DFT results

Within r²SCAN, Zn$_3$Mg$_2$STe$_4$ [R3m, rhombohedral] (+1.5% biaxial (11$\bar{2}$0) strain at constant perpendicular cell length) (remark: without LO-TO splitting) is found to have a highest zone-center phonon frequency of 345 cm-1.
Within HISS, Ge$_{13}$C [I$\bar{4}$m2, tetragonal] (-1% (001) biaxial strain) (remark: doubtful) is found to have a calculated smallest direct gap of 0.337 eV.
Within PET-OMat-S (machine-learned potential), the Cu-Ga-Al compound Cu$_2$Ga$_2$Al [P$\bar{3}$m1, trigonal] (remark: without LO-TO splitting) is found to have a highest zone-center phonon frequency of 292 cm-1.
La2PtAu [Amm2] was studied in BEEF-vdW, where its volume equals 27 Å³/atom.
Within r²SCAN, TiTaSi2 [P2/m] is found to have a volume of 15 Å³/atom.
Within v2-sregTM, the Ca-Ag-Au compound Ca$_2$Ag$_3$Au [R$\bar{3}$m, rhombohedral] is found to have a density of states within about 0.2 eV of the Fermi level of 0.606 states/eV per atom.
rhombohedral BaTiO3 [R3m] (at 4 GPa) was studied in GGA-PBEsol, where its elastic constant C33 equals 304.3 GPa, its elastic constant C44 equals 62.50 GPa, its Poisson's ratio (Hill average) equals 0.281, its longitudinal speed of sound in a polycrystal equals 6.465 km/s, its transverse speed of sound in a polycrystal equals 3.568 km/s and its elastic Debye temperature equals 512.3 K. Experimentally, BaTiO3 (P4mm) at ambient pressure has a Poisson's ratio of 0.325 (298 K), a longitudinal speed of sound of 5.3 km/s (piezoelectric transducer material) and a transverse speed of sound of 3.16 km/s (ceramic, poled, 90° cut to poling axis).
Within r2SCAN+D3(BJ), sodium stannate [C2/c, monoclinic] is found to have a calculated band gap of 2.6 eV.
Within LDA, AgAlSnS$_4$ (silver aluminum tin sulfide) [I$\bar{4}$, tetragonal] (remark: without LO-TO splitting) is found to have a highest zone-center phonon frequency of 445 cm-1.
Within MACE-MPA-0 (machine-learned potential), Hg$_4$BeSSe$_4$ [R3m, rhombohedral] is found to have a bulk modulus of 47 GPa.
the Ti-Ag-Au compound TiAg$_2$Au [Fmmm, orthorhombic] was studied in r²SCAN, where its lattice constant a equals 5.634 Å, its lattice constant b equals 5.637 Å, its lattice constant c equals 8.627 Å, its density equals 11.16 g/cm³, its mean distance to the nearest neighbour equals 2.817 Å and its mean distance from Au to its 12 nearest neighbours equals 2.897 Å.
Within WC, Cs2TaOBrCl4 [I4mm] is found to have a calculated smallest direct gap of 2.096 eV.
Within r²SCAN, ScIn$_2$AlN$_4$ (scandium indium aluminum nitride) [Amm2, orthorhombic] is found to have a lattice constant a of 3.399 Å, a lattice constant b of 6.882 Å, a lattice constant c of 9.522 Å, a density of 5.332 g/cm³, a mean distance to the nearest neighbour of 2.008 Å and a shortest distance from Al to its first shell of neighbours of 1.908 Å.
hcp silver [P6$_3$/mmc, hexagonal] (+4.5% shear deformation between [0001] and [11$\bar{2}$0]) was studied in GGA-PBEsol (remark: without LO-TO splitting), where its highest zone-center phonon frequency equals 175 cm-1.
CuSi$_2$ (copper silicide) [P4/mmm, tetragonal] was studied in GGA-PBEsol, where its formation energy equals 0.2 eV/atom.
Within r²SCAN, zirconium monosilicide [Pm$\bar{3}$m, cubic] is found to have a formation energy of -0.3 eV/atom. In the lab, ZrSi (phase not stated) shows a formation enthalpy of -35.3 kcal/mol, or -0.765 eV/atom (298 K).